First-principles data

r2SCAN+rVV10 run on C20H20MnN2O8 [P-1, triclinic] finished: site moments (Mn) = 4.21 μB
r2SCAN run on AlMn8Zr3 [P3m1, trigonal] finished: nearest neighbours (Mn–Mn) = 2.51 Å, nearest neighbours (Mn–Al) = 2.91 Å, nearest neighbours (Zr–Mn) = 2.94 Å
r2SCAN run on CaYAuSn [F-43m] finished: colour CIELAB (L*) = 77, colour CIELAB (a*) = -2, colour CIELAB (b*) = -2, colour CIELAB (C*) = 2
r2SCAN+U run on MnMgB2O5 [P-1, triclinic] finished: elastic constant (C45) = -14.1 GPa, elastic constant (C46) = 8.8 GPa, elastic constant (C56) = -8.4 GPa
r2SCAN run on La2PtAuGe4 [Amm2] finished: bulk modulus = 97 GPa
r2SCAN run on Sr2GeO4 [Ama2, orthorhombic] finished: volume = 15.5 Å³/atom
r2SCAN run on WMnAl2 [P4mm] finished: electrons per atom (filled shells, W 5d) = 5.1, band centre from the Fermi level (filled shells, W 5d) = -2.87 eV, electrons per atom (filled shells, Mn 3d) = 6.0, band centre from the Fermi level (filled shells, Mn 3d) = -2.03 eV, electrons per atom (filled shells, Al 3p) = 2.2, band centre from the Fermi level (filled shells, Al 3p) = -4.26 eV
r2SCAN run on ZnRa3Ge2O8 [P-3m1, trigonal] finished: electrons per atom (filled shells, Zn 3d) = 10, band centre from the valence band top (filled shells, Zn 3d) = -4.38 eV, electrons per atom (filled shells, Ge 4s) = 0.5, band centre from the valence band top (filled shells, Ge 4s) = -6.32 eV, electrons per atom (filled shells, Ge 4p) = 1.0, band centre from the valence band top (filled shells, Ge 4p) = -3.23 eV